DFT results

| compound | symmetry | theory | fractional contribution of intermode tunnelling to κ_ph at room temperature from the phonon Boltzmann equation in r2SCAN [%] | lattice thermal conductivity anisotropy ratio κ_max/κ_min at room temperature (BTE, r2SCAN) | lattice thermal conductivity along the least conductive direction at room temperature (BTE, r2SCAN) [W/mK] | average frequency-normalised phonon linewidth at room temperature (Boltzmann transport, r2SCAN) [%] | average κ_L (r2SCAN, 300 K) [W/mK] |
|---|---|---|---|---|---|---|---|
| CdAl4Sb4S | R3m, No. 160 | Boltzmann equation in r2SCAN | 0.47 | 1.90 | 7.91 | 0.65 | 12.66 |